Calculated properties

Fm-3m RbF(100) on Fm-3m BaO(100) by r2SCAN+rVV10 => interfacial work of separation 0.695 J/m^2, shortest nearest-neighbour distance across the interface 2.80 Å, interfacial dipole shift -0.726 eV
LiCl (100) (Fm-3m)/InSe (0001) (P63/mmc) stack, lattice match 2 by r2SCAN+rVV10 with HSE06 band edges => barrier height for holes going from LiCl to InSe -2.24 eV, barrier height for electrons going from InSe to LiCl 4.53 eV